InGaZnO4:La (R3m) at a doping concentration of 7.7×10²⁰ cm⁻³ (6.25% of In replaced), crystal with Ga and Zn in separate layers, periodic array of neutral dopants, at the undoped r2SCAN lattice, no spin-orbit coupling by TASK on r²SCAN geometries (remark: not checked against measurements) => M_rms·V_cell for dopant scattering of electrons (q = 0.60 Å⁻¹, states 1.09 eV from E_c) 36 eV Å³
I:CdSe in the wurtzite (P6₃mc) structure at [I] = 4.9×10²⁰ cm⁻³, i.e. 2.78% of the Se sites, periodic array of neutral dopants, at the undoped r2SCAN+rVV10 lattice, no spin-orbit coupling by DFT-r2SCAN (remark: not checked against measurements) => M_rms·V_cell for dopant scattering of electrons (q = 0.45 Å⁻¹, states 0.98 eV from E_c) 4 eV Å³
H-doped Zn2SnO4 (P4122), 3.12% H_O, 1.5×10²¹ cm⁻³, periodic array of neutral dopants, site beside 3 Zn and 1 Sn, at the undoped r2SCAN lattice, site symmetry 1, no spin-orbit coupling by TASK on r²SCAN geometries (remark: not checked against measurements) => M_rms·V_cell for dopant scattering of electrons (q = 0.81 Å⁻¹, states 1.69 eV from E_c) 170 eV Å³
InGaZnO4 (space group R3m) doped with 1.4×10²¹ cm⁻³ Lu on 11.1% of the Ga sites, crystal with Ga and Zn in separate layers, periodic array of neutral dopants, at the undoped r2SCAN lattice, no spin-orbit coupling by LAK on r²SCAN geometries (remark: not checked against measurements) => M_rms·V_cell for dopant scattering of electrons (q = 0.73 Å⁻¹, states 1.51 eV from E_c) 45 eV Å³
BP (F-43m) with Se on 3.12% of the P sites (1.3×10²¹ cm⁻³), periodic array of neutral dopants, at the undoped r2SCAN lattice, no spin-orbit coupling by DFT-r2SCAN (remark: not checked against measurements) => M_rms·V_cell for dopant scattering of electrons (q = 0.69 Å⁻¹, states 0.04 eV from E_c) 6 eV Å³
cubic ZnS (F-43m) with Br on 1.56% of the S sites (4.0×10²⁰ cm⁻³), periodic array of neutral dopants, at the undoped r2SCAN lattice, no spin-orbit coupling by TASK on r²SCAN geometries (remark: not checked against measurements) => M_rms·V_cell for dopant scattering of electrons (q = 0.51 Å⁻¹, states 0.81 eV from E_c) 86 eV Å³
Ia-3 In2O3 with 9.5×10²⁰ Se atoms/cm³ occupying 3.12% of the In positions, periodic array of neutral dopants, site beside 6 O, at the undoped r2SCAN lattice, site symmetry 1, no spin-orbit coupling by DFT-r2SCAN (remark: not checked against measurements; another form is close in energy, and other methods may prefer it) => M_rms·V_cell for dopant scattering of electrons (q = 0.62 Å⁻¹, states 1.21 eV from E_c) 100 eV Å³
2H-WSe2 (P63/mmc) substitutionally doped with sulfur to 3.2×10²⁰ cm⁻³ (1% of the selenium sites), bulk layered crystal, periodic array of neutral dopants, at the undoped r2SCAN+rVV10 lattice, no spin-orbit coupling by LAK on r²SCAN+rVV10 geometries (remark: not checked against measurements) => M_rms·V_cell for dopant scattering of electrons (q = 0.76 Å⁻¹, states 0.01 eV from E_c) 2 eV Å³
InGaZnO4:B (R3m) at a doping concentration of 7.7×10²⁰ cm⁻³ (6.25% of Ga replaced), crystal with Ga and Zn in separate layers, periodic array of neutral dopants, at the undoped r2SCAN lattice, site symmetry m, no spin-orbit coupling by LAK on r²SCAN geometries (remark: not checked against measurements) => M_rms·V_cell for dopant scattering of electrons (q = 0.60 Å⁻¹, states 1.09 eV from E_c) 22 eV Å³
2H-MoTe2 (P63/mmc) with I on 2.08% of the Te sites (5.4×10²⁰ cm⁻³), bulk layered crystal, periodic array of neutral dopants, at the undoped r2SCAN+rVV10 lattice, no spin-orbit coupling by r²SCAN on r²SCAN+rVV10 geometries (remark: not checked against measurements) => M_rms·V_cell for dopant scattering of electrons (q = 0.59 Å⁻¹, states 0.02 eV from E_c) 24 eV Å³
Si3Ge (P-4m2) with a substitutional Ti concentration of 7.5×10²⁰/cm³ (2.08% of Si lattice sites), ordered alloy, periodic array of neutral dopants, site beside 2 Si and 2 Ge, at the undoped r2SCAN lattice, no spin-orbit coupling by HSE06 on r²SCAN geometries (remark: not checked against measurements) => M_rms·V_cell for dopant scattering of electrons (q = 0.57 Å⁻¹, states 0.21 eV from E_c) 72 eV Å³
Al-substituted GaN (P63mc, Ga-site dopant fraction 1.39%, dopant density 6.1×10²⁰ cm⁻³), periodic array of neutral dopants, at the undoped r2SCAN lattice, no spin-orbit coupling by TASK on r²SCAN geometries (remark: not checked against measurements) => M_rms·V_cell for dopant scattering of electrons (q = 0.40 Å⁻¹, states 0.65 eV from E_c) 26 eV Å³